Q: What does HSE06 ΔSCF on r2SCAN+rVV10 geometries give for a C atom (in C11H24N3Zr; bonded to 3 H and N; one of 6 alike) of reacted ZrCp(NMe2)3 (turned into C11H24N3Zr (with H from the slab, on O)) on α-cristobalite SiO2(101) with 4.9 single silanols per nm² (coverage 0.61 per nm²) (remark: not checked against measurements; other products may be lower)?
A: The C 1s core-level shift relative to C bonded to 3 H and N in gas-phase ZrCp(NMe2)3 is 0.47 eV.